Simulation summary

r²SCAN+rVV10 run on Mn₆CN₂ (I4₁/amd) finished: formation enthalpy = -0.35 eV per atom
r2SCAN run on β-Ga₂O₃, ISPIN = 1 finished: formation enthalpy = -2.09 eV per atom [expt.: Ga2O3 (C2/m): formation enthalpy -1089 kJ/mol (298.15 K)]
r2SCAN run on CaNb₄Pd₂ (P4₂/mnm) finished: formation enthalpy = -0.05 eV per atom
r2SCAN run on LaAu₂Pb₂ (P4/nmm) finished: formation enthalpy = -0.47 eV per atom
r2SCAN run on ScGe₃N₅ (Pnma) finished: formation enthalpy = -0.54 eV per atom
HSE06 run on Ag2W6O19 (Cmc21) finished: formation enthalpy = -1.88 eV per atom
r²SCAN+U run on Mg₃MnFe₄Mo₄O₁₆ (Cm) finished: formation enthalpy = -2.10 eV per atom
r²SCAN+rVV10 run on Fe₂PdS₄ (P4̄m2) finished: formation enthalpy = -0.47 eV per atom
r2SCAN run on Pt2Au2ZrO5 (P21/m) finished: formation enthalpy = -1.32 eV per atom
r²SCAN+rVV10 run on Zr2S5 (P21/m) finished: formation enthalpy = -1.58 eV per atom
r2SCAN run on Mn₃Fe₃Si₂P (P6̄2m) finished: formation enthalpy = -0.43 eV per atom
r2SCAN run on KLaSi (Cmcm) finished: formation enthalpy = -0.40 eV per atom
r2SCAN run on Ba₅Nb₅O₁₄ (P2/m) finished: formation enthalpy = -2.97 eV per atom
HSE06 run on Li₂₅MnO₁₃ (C2/m) finished: formation enthalpy = -1.80 eV per atom
r2SCAN run on OsGaAl (Fdd2) finished: formation enthalpy = -0.43 eV per atom
r²SCAN+rVV10 run on NbCO₄ (P2₁/c) finished: formation enthalpy = -2.17 eV per atom
r2SCAN run on Fe₇Ta₃O₁₈ (P312) finished: formation enthalpy = -2.14 eV per atom
r2SCAN run on CuAuCdO (Pmma) finished: formation enthalpy = -0.45 eV per atom
r²SCAN+U run on CuMoO₄ (C2/c) finished: formation enthalpy = -1.54 eV per atom [expt.: CuMoO4 (P-1): formation enthalpy -225 kcal/mol, or -1.63 eV/atom (298 K)]
r2SCAN run on Mn2Be (I4/mcm) finished: formation enthalpy = -0.06 eV per atom
r2SCAN run on Y₄MnN₅ (P4/nmm) finished: formation enthalpy = -1.58 eV per atom
r²SCAN+rVV10 run on Co₅Al₂Te₃ (P3̄m1) finished: formation enthalpy = -0.24 eV per atom
r2SCAN run on LaMgSi₂ (Cmmm) finished: formation enthalpy = -0.62 eV per atom
r2SCAN run on CuAl₃O₆ (Pc) finished: formation enthalpy = -2.55 eV per atom